First-principles data

SevenNet-l3i5 (machine-learned potential) run on Al3Ti2 (space group R-3m, #166) finished: mean atomic volume = 16.9 A^3/atom
LDA run on MoAg (space group P4/mmm, #123), biaxially strained by +2.4% in the (001) plane finished: DOS within ~0.2 eV of EF = 0.705 states/eV per atom, mean Fermi speed = 5.915 10⁵ m/s, mean in-plane stress σ∥ (positive = tensile) = 8.338 GPa
PET-OMAD-S (machine-learned potential) run on IrPd2Au3 (space group C2/m, #12), biaxially strained by -2.4% in the (100) plane finished: strain-induced change in total energy = 13.55 meV per atom, mean in-plane stress σ∥ (positive = tensile) = -5.541 GPa
PBE run on TaNiAl2 (space group I4/mmm, #139) finished: mean atomic volume = 14.8 A^3/atom